Calculated properties

* MoNbSi2C4 [P3m1, trigonal], In_Mo defect, 1-in-4 replacement: PBEsol+DMFT largest paramagnetic-state d-shell local moment at long times 0.296 Bohr magnetons, maximum short-time (τ = 0) d-shell moment 1.753 Bohr magnetons
* Sc7Ge2Te2 [Imm2, orthorhombic], (010) face, 20.6 Å thin film: optB88-vdW (remark: doubtful: it includes the strain energy of another functional's geometry) surface energy σ 1.53 J/m^2
* ordered CuGaSe0.5Te1.5 [C2, monoclinic], Zn_Ga defect, 1-in-8 replacement: MS-B86bl calculated widest DOS gap near the Fermi level E_F 0.450 eV, calculated HOMO-LUMO energy gap ΔE_HL 0.000 eV
* Ni2Zr3Si4 [C2/m, monoclinic], (010) face, 7.8 Å thin film: DFT-r2SCAN average distance from each atom to its closest neighbor 2.413 Å, film thickness measured between the outermost atomic centers 6.160 Å, shortest interatomic distance 2.182 Å
* Mn2CrC [Cmcm, orthorhombic]: DFT-r2SCAN Debye temperature from elastic wave velocities 677.3 K
* V3Ta4 [P6/mmm, hexagonal], neutral vanadium antisite on the Ta site (14-fold site), calculated in a cell of 28 atoms: vdW-DF3-opt2 D(E) averaged from about 0.4 eV below to about 0.4 eV above E_F 1.108 states/eV per atom
* w-boron nitride, Pt_B defect, 1-in-24 replacement: DFT (LDA) total magnetization of the cell 1 Bohr magnetons, largest single-site spin moment (m_max) 0.337 Bohr magnetons
* InGa2As2Sb [Imm2], (100) surface, 4.2 Å film: DFT-r2SCAN IP 5.24 eV
* GaPO2S2 [P1, triclinic], Sb_P defect, 1-in-6 replacement: BLYP+D3(BJ) (remark: doubtful: it includes the strain energy of another functional's geometry) substitution energy E_sub 2.94 eV
* AlIr2Mo [P4/mmm, tetragonal], (110) face, 8.0 Å thin film: DFT (LDA) vacuum work function 5.06 eV
* Cu4P3Se4 [P-1, triclinic]: DFT-r2SCAN lattice parameter a 6.438 Å, b-axis length 7.078 Å, unit-cell edge length c 10.61 Å
* ZnHg2Te3 [P3m1, trigonal], Li_Hg defect (site 1 of 2), 1-in-8 replacement: OFR2 (remark: doubtful: it includes the strain energy of another functional's geometry) substitution energy E_sub -0.98 eV